First-principles data

LAK ΔSCF on r2SCAN geometries run on amorphous Ga-Zn oxide (Ga:Zn = 1:2), metal atom (of those within 4 Å) whose 1s level changes most at interstitial H (charge +1) (remark: not checked against measurements; a learned potential made the glass; without the cell's charged background, about 0.2 eV higher per unit of positive charge; some sites include a lasting rearrangement of the glass) finished: core-level Zn 2p binding-energy shift (relative to its element's mean in the defect-free film, mean over 17 sites where that is Zn) = 0.27 eV, core-level Zn 2p binding-energy shift (relative to its element's mean in the defect-free film, lowest of 17 sites where that is Zn) = -0.41 eV, core-level Zn 2p binding-energy shift (relative to its element's mean in the defect-free film, highest of 17 sites where that is Zn) = 1.07 eV
LAK ΔSCF on r2SCAN geometries run on a-InZnO (In:Zn = 1:5), Zn atom (neighbours O at 1.88, 2.03 and 2.20 Å; H at 1.56 Å; nearest metal Zn at 2.59 Å; 1.56 Å from the defect) at an O vacancy holding one H (charge -1; as H on metal; the missing O was bonded to 1 In and 3 Zn; nearest metals Zn at 1.6 Å, Zn at 1.9 Å, In at 2.1 Å, Zn at 2.5 Å and Zn at 3.1 Å) (remark: not checked against measurements; a learned potential made the glass; it may ionize in a larger cell; metals trap two of the electrons, and in HSE06 such forms are almost never as stable as charge +1; without the cell's charged background, about 0.2 eV higher per unit of positive charge) finished: core-level Zn 2p binding-energy shift (relative to its element's mean in the defect-free film) = 0.19 eV